First-principles data

the reaction Co(iPr-amd)* → Co(CH3CH(CH2)NC(CH3)NCH(CH3)CH3)* + H* on Al/Co-terminated CoAl(110), iPr-amd: N,N'-diisopropylacetamidinate | rev-vdW-DF2 (remark: this method puts whole depositions too far uphill; the program warned about an electronic state) | reaction energy for separately adsorbed reactants and products -0.32 eV